## ZrN in Fm-3m, O migration by the interstitial mechanism
r2SCAN+rVV10 + harmonic transition-state theory on rescaled r2SCAN geometries and vibrations results
remark: not checked against measurements; most of the impurity would be trapped at vacancies, so a measured diffusivity would be lower
log₁₀ D (D in m²/s) at 100 °C: -38.2
log₁₀ D (D in m²/s) at 400 °C: -23.7
log₁₀ D (D in m²/s) at 800 °C: -17.0
Arrhenius activation energy E$_{a}$ of diffusion at 400 °C: 2.41 eV
log10 D$_{0}$ (D$_{0}$ in m²/s, T = 400 °C): -5.7

## iridium silicide IrSi in Pnma, migration of the Ar interstitial, via kick-out of Si by Ar, along the fastest diffusion direction, [010]
r2SCAN+rVV10 + harmonic transition-state theory on rescaled r2SCAN geometries and vibrations results
remark: not checked against measurements; the small cell strains the interstitial, raising its energy; the small cell strains the saddle, raising its energy; one saddle of the network is mostly a move of host atoms, with an assumed prefactor; a lower path may have been missed; most of the impurity would be trapped at vacancies, so a measured diffusivity would be lower
log₁₀ D (D in m²/s) at 100 °C: -38.4
log₁₀ D (D in m²/s) at 400 °C: -24.5
log₁₀ D (D in m²/s) at 800 °C: -18.1
Arrhenius activation energy E$_{a}$ of diffusion at 400 °C: 2.31 eV
log10 D$_{0}$ (D$_{0}$ in m²/s, T = 400 °C): -7.2

## PtAl2 in Fm-3m, Cl migration by the interstitial mechanism, at rest Cl takes a site of Pt and pushes that atom out
PBEsol + harmonic transition-state theory on rescaled r2SCAN geometries and vibrations results
remark: not checked against measurements; the lowest interstitial has a host atom off its site, which may take a high barrier to reach; in the undisturbed crystal it would dissolve less, bind to vacancies much more strongly and perhaps move faster; an unconverged hop may be higher; reaching this path from the most stable site may cost more
log₁₀ D (D in m²/s) at 100 °C: -36.4
log₁₀ D (D in m²/s) at 400 °C: -23.3
log₁₀ D (D in m²/s) at 800 °C: -17.2
Arrhenius activation energy E$_{a}$ of diffusion at 400 °C: 2.17 eV
log10 D$_{0}$ (D$_{0}$ in m²/s, T = 400 °C): -7.0

## intermetallic Ru$_{2}$Al$_{3}$ in I4/mmm, migration of the He interstitial, [001] direction, where diffusivity is lowest
RPBE + harmonic transition-state theory on rescaled r2SCAN geometries and vibrations results
remark: not checked against measurements; most of the impurity would be trapped at vacancies, so a measured diffusivity would be lower; reaching this path from the most stable site may cost more
log₁₀ D (D in m²/s) at 100 °C: -21.2
log₁₀ D (D in m²/s) at 400 °C: -14.3
log₁₀ D (D in m²/s) at 800 °C: -11.2
Arrhenius activation energy E$_{a}$ of diffusion at 400 °C: 1.13 eV
log10 D$_{0}$ (D$_{0}$ in m²/s, T = 400 °C): -5.8

## Ni2Si in Pnma, P migration by the interstitial mechanism, at rest P takes a site of Si and pushes that atom out, in the fastest direction, along [010]
r2SCAN + harmonic transition-state theory results
remark: not checked against measurements; the lowest interstitial has a host atom off its site, which may take a high barrier to reach; in the undisturbed crystal it would dissolve less, bind to vacancies more strongly and perhaps move faster; the small cell strains the saddle, raising its energy; most of the impurity would be trapped at vacancies, so a measured diffusivity would be lower; reaching this path from the most stable site may cost more
log₁₀ D (D in m²/s) at 100 °C: -17.6
log₁₀ D (D in m²/s) at 400 °C: -12.5
log₁₀ D (D in m²/s) at 800 °C: -10.1
Arrhenius activation energy E$_{a}$ of diffusion at 400 °C: 0.86 eV
log10 D$_{0}$ (D$_{0}$ in m²/s, T = 400 °C): -6.1

## tantalum aluminum carbide Ta$_{2}$AlC in P6$_{3}$/mmc, migration of the B interstitial, B on the C site with that atom kicked out in the ground state, along the fastest diffusion direction, in the (001) plane
RPBE + harmonic transition-state theory on rescaled r2SCAN geometries and vibrations results
remark: not checked against measurements; the lowest interstitial has a host atom off its site, which may take a high barrier to reach; in the undisturbed crystal it would dissolve less, bind to vacancies more strongly and perhaps move faster; most of the impurity would be trapped at vacancies, so a measured diffusivity would be lower; reaching this path from the most stable site may cost more
log₁₀ D (D in m²/s) at 100 °C: -23.9
log₁₀ D (D in m²/s) at 400 °C: -16.2
log₁₀ D (D in m²/s) at 800 °C: -12.7
Arrhenius activation energy E$_{a}$ of diffusion at 400 °C: 1.28 eV
log10 D$_{0}$ (D$_{0}$ in m²/s, T = 400 °C): -6.7

## WN in Pm-3m, F migration by the interstitial mechanism, at rest F takes a site of N and pushes that atom out
PBEsol + harmonic transition-state theory on rescaled r2SCAN geometries and vibrations results
remark: not checked against measurements; the lowest interstitial has a host atom off its site, which may take a high barrier to reach; in the undisturbed crystal it would dissolve less, bind to vacancies much more strongly and perhaps move faster; a lower path may have been missed; most of the impurity would be trapped at vacancies, so a measured diffusivity would be lower; reaching this path from the most stable site may cost more
log₁₀ D (D in m²/s) at 100 °C: -66.0
log₁₀ D (D in m²/s) at 400 °C: -39.5
log₁₀ D (D in m²/s) at 800 °C: -27.3
log10 D$_{0}$ (D$_{0}$ in m²/s, T = 400 °C): -6.6

## tantalum nitride Ta$_{4}$N$_{3}$ in I4/mmm, migration of the F interstitial, kick-out of N by F, fastest direction, nearly isotropic
r2SCAN+rVV10 + harmonic transition-state theory on rescaled r2SCAN geometries and vibrations results
remark: not checked against measurements
log₁₀ D (D in m²/s) at 100 °C: -41.6
log₁₀ D (D in m²/s) at 400 °C: -26.0
log₁₀ D (D in m²/s) at 800 °C: -18.8
Arrhenius activation energy E$_{a}$ of diffusion at 400 °C: 2.58 eV
log10 D$_{0}$ (D$_{0}$ in m²/s, T = 400 °C): -6.7